{"formula": "non-crystalline Ga-Zn oxide of metal composition Ga:Zn = 5:1", "case": "Zn atom (neighbours O at 1.87, 1.98, 2.00 and 2.47 Å; nearest metal Zn at 2.87 Å; 3.32 Å from the defect) at an O vacancy (charge +2; the missing O was bonded to 3 Ga; nearest metals Ga at 2.3 Å, Ga at 2.3 Å, Ga at 2.9 Å, Ga at 3.0 Å and Zn at 3.3 Å)", "xc": "r2SCAN ΔSCF", "remark": "not checked against measurements; a learned potential made the glass; includes a lasting rearrangement of the glass; without the cell's charged background, about 0.2 eV higher per unit of positive charge", "zinc 2p core-level binding energy minus its mean value in the film without defects [eV]": 0.53}